Formula, System, Theory, Remark, Thermochemical threshold energy at 0 K [eV]
the gas-phase dissociative electron attachment e⁻ + BiBr3 → BiBr2 + Br⁻, -, ωB97M-V//ωB97X-D3(BJ), not checked against measurements, -0.80
gas-phase DEA reaction GeF(OH)3 + e⁻ → Ge(OH)3⁻ + F, -, B2GP-PLYP-D3(BJ)//ωB97X-D3(BJ), not checked against measurements, 3.01
gas-phase dissociative ionization e⁻ + CH2NHMe → MeN=CH2 + H⁺ + 2 e⁻, parent molecule: methylaminomethyl radical, PBE0-D3(BJ)//ωB97X-D3(BJ), not checked against measurements, 15.25
gas-phase dissociative ionization e⁻ + Ga(OMe)2 → Ga(OMe) + OCH3⁺ (rearranged) + 2 e⁻, -, r2SCAN-D4//ωB97X-D3(BJ), not checked against measurements, 8.99
the gas-phase dissociative ionization e⁻ + (CF3CO)2O → CF3C(O)OCO + CF3⁺ + 2 e⁻, parent molecule: trifluoroacetic anhydride, ωB97M-V//ωB97X-D3(BJ), -, 12.75
the gas-phase ion-pair formation e⁻ + FeF2(CO) → FeF(CO)⁺ + F⁻ + e⁻, -, r2SCAN-D4//ωB97X-D3(BJ), not checked against measurements, 9.72
GeHCl2⁺ formation from gas-phase GeH2Cl2 (e⁻ + GeH2Cl2 → GeHCl2⁺ + H + 2e⁻), -, PBE0-D3(BJ)//ωB97X-D3(BJ), not checked against measurements, 11.48
gas-phase dissociative ionization e⁻ + WCl5(NEtMe) → WCl5 + NEtMe⁺ (rearranged) + 2 e⁻, -, r2SCAN-D4//ωB97X-D3(BJ), not checked against measurements, 7.58
the gas-phase dissociative electron attachment e⁻ + SnMe3I → SnMe2I + CH3⁻, -, B2GP-PLYP-D3(BJ)//ωB97X-D3(BJ), not checked against measurements, 2.87
the gas-phase dissociative electron attachment e⁻ + GaHFCl → GaFCl + H⁻, -, B2GP-PLYP-D3(BJ)//ωB97X-D3(BJ), not checked against measurements, 2.75
gas-phase dissociative ionization e⁻ + CoH(chd) → CoH⁺ + chd + 2 e⁻, "chd: 1,3-cyclohexadiene", PBE0-D3(BJ)//ωB97X-D3(BJ), not checked against measurements, 9.68
the gas-phase dissociative ionization e⁻ + TaO(OH) → TaO⁺ + OH + 2 e⁻, -, CCSD(T)//ωB97X-D3(BJ), not checked against measurements, 12.98
the gas-phase dissociative electron attachment e⁻ + RuOBr → RuBr⁻ + O, -, CCSD(T)//ωB97X-D3(BJ), not checked against measurements; some of this molecule's thresholds have a large triples correction; a ground state's spin is unsure, 3.17
gas-phase dissociative ionization e⁻ + InMe(acac) → In(acac)⁺ + CH3 + 2 e⁻, acac: acetylacetonato, r2SCAN-D4//ωB97X-D3(BJ), not checked against measurements, 8.57
gas-phase ion-pair formation e⁻ + Si(NMe2)2(OEt) → Si(NMe2)2⁺ + OEt⁻ + e⁻, -, B2GP-PLYP-D3(BJ)//ωB97X-D3(BJ), not checked against measurements, 8.70
gas-phase dissociative ionization e⁻ + AlH(iPr) → AlH + iPr⁺ + 2 e⁻, -, PBE0-D3(BJ)//ωB97X-D3(BJ), not checked against measurements, 8.95